[r²SCAN+rVV10] Zr2AsTe2 (space group R-3m): formation energy per atom = -1.19 eV/atom
[r2SCAN meta-GGA] Hf0.25Zr0.75SiO4 (space group I41/amd), substitutionally disordered alloy: formation energy per atom = -3.43 eV/atom
[r2SCAN meta-GGA] Ag0.1Cu0.9AlO2 (space group R-3m), substitutionally disordered alloy: formation energy per atom = -2.27 eV/atom
[r²SCAN+U] CrF2 (space group P21/c): formation energy per atom = -2.69 eV/atom [measured: formation enthalpy -778 kJ/mol (298 K)]
[r2SCAN meta-GGA] Ga0.633Ru0.367As (space group F-43m), substitutionally disordered alloy: formation energy per atom = -0.15 eV/atom
[r2SCAN meta-GGA] Ti2AlN (space group R3m): formation energy per atom = -1.26 eV/atom
[r2SCAN meta-GGA] α-WB (space group I41/amd): formation energy per atom = -0.38 eV/atom [measured: formation enthalpy -63 kJ/mol (α, tetragonal Bg α-MoB-type, 298 K)]
[r2SCAN meta-GGA] Ba2BiCoO6 (space group I4/mmm): formation energy per atom = -1.95 eV/atom
[r2SCAN meta-GGA] Ba2PdO3 (space group Immm): formation energy per atom = -2.20 eV/atom
[r2SCAN meta-GGA] CaV4O6 (space group Cmcm): formation energy per atom = -2.65 eV/atom
[r2SCAN meta-GGA] Sr2MgTeO6 (space group C2/m): formation energy per atom = -2.55 eV/atom
[r²SCAN+rVV10] BiUSe4 (space group C2/m): formation energy per atom = -0.92 eV/atom
[r2SCAN meta-GGA] AlF3 (space group Cmcm): formation energy per atom = -3.86 eV/atom [measured: AlF3 (α, R-3c): formation enthalpy -361 kcal/mol (298 K)]
[r²SCAN+rVV10] MgTe0.625Se0.375 (space group P63mc), substitutionally disordered alloy: formation energy per atom = -1.17 eV/atom
[r²SCAN+rVV10] Ba2Pd2GaAl (space group Ibam): formation energy per atom = -0.58 eV/atom
[r²SCAN+rVV10] Bi8Te6.75Se2.25 (space group R-3m), substitutionally disordered alloy: formation energy per atom = -0.27 eV/atom